Q: What does PBEsol give for monoclinic ordered Cd0.5Zn0.5Te [#8]?
A: The average distance d_avg from Zn to the 4 nearest atoms is 2.641 Å.

Q: What does RPBE give for a neutral O vacancy (next to 1 Cd and 3 In) in cubic magnesium cadmium indium oxide MgCdIn4O8 [#216] (28-atom simulation cell)?
A: The theoretical largest gap near EF is 0.667 eV and the theoretical HOMO-LUMO energy gap ΔEHL is 0.667 eV.

Q: What does PBE give for a sheet of NbMoS4 [Cm] (2 layers)?
A: The E_vac − EF is 6.0 eV.

Q: What does r2SCAN give for the (001) surface of Nb2VCN2 [I4/mmm] (6.7 Å film) (remark: doubtful)?
A: The surface formation energy is 0.7 J m-2.